{"formula": "SiO2", "sg": "No. 180", "case": "electrons as charge carriers", "xc": "HSE06 + spin-orbit coupling", "Seebeck coefficient at 900 K (doping 1e+18 per cm³) [μV/K]": -553, "Seebeck coefficient at 900 K (doping 1e+19 per cm³) [μV/K]": -356, "Seebeck coefficient at 900 K (doping 1e+20 per cm³) [μV/K]": -171}
{"formula": "HfZrO4", "sg": "P21", "xc": "DFT (r2SCAN)", "rms displacement along one axis at 0 K (Hf) [Å]": 0.027, "rms displacement along one axis at 0 K (Zr) [Å]": 0.031, "rms displacement along one axis at 0 K (O) [Å]": 0.052}